DFT results

Si8C7Ge in F-43m, neutral Ge-on-Si antisite (3-fold site), 64-atom cell, from the pure elements by PBEsol => formation energy 1.2 eV
ScTeSe(010) in No. 63, 21.7-Å-thick slab by HSE06 => work function 6.6 eV
Al4CoSc2Ge2 in No. 139, copper substitutional on germanium (Cu_{Ge}), substitution level 1/8 by r2SCAN => density of states within about 0.4 eV of the Fermi level 0.337 states/eV per atom
Al2InP3 in No. 146, neutral phosphorus vacancy defect (v_{P}) (site 3 of 4), 48 atoms/cell by LDA => net spin moment of the cell 1 μB, largest spin moment on one atom 0.178 μB
titanium digermanide, (0001) film, film thickness ~11 Å by HSE12s => theoretical band gap 0.0 eV
delafossite CuLaO2, bismuth substitutional on copper (Bi_{Cu}), substitution level 1/8 by PBEsol (remark: doubtful: the moment doesn't fit the electron count, so bands are partly filled on this k-mesh) => net spin moment of the cell 1.556 μB, largest spin moment on one atom 0.209 μB
Pt2Ca in No. 194 by OFR2 => density of states within about 0.4 eV of the Fermi level 0.548 states/eV per atom
Ni3Mn2Ge in No. 166, neutral germanium vacancy defect (v_{Ge}), 24 atoms/cell by HSEsol => density of states within about 0.4 eV of the Fermi level 0.305 states/eV per atom, spin polarisation near the Fermi level -21.77 %, net spin moment of the cell 41.01 μB, largest spin moment on one atom 4.266 μB
BaTiV2O8 in C2/m, (110) surface, 14.1 Å film by r2SCAN (remark: doubtful: the cell isn't fully relaxed) => surface energy 1.5 J/m2
Al3Ru2 in No. 139, gold substitutional on aluminum (Au_{Al}) (next to 6 Al and 8 Ru), substitution level 1/15 by r2SCAN => lattice constant a 3.094 Å, lattice constant c 14.32 Å, mean distance from the doped site to its 14 nearest neighbours 2.823 Å, change in volume per atom 1.397 %
CaMg2Cu4, (100) film, about 8 Å thick (on the ordered crystal's own axes), with Ag for the outermost Cu by optB88-vdW (remark: doubtful) => density of states within about 0.2 eV of the Fermi level 0.274 states/eV per atom
Ti2TaNb3 in P-1, (001) surface, 13.8 Å film by PET-OMat-S (machine-learned potential) => surface energy 1.9 J/m2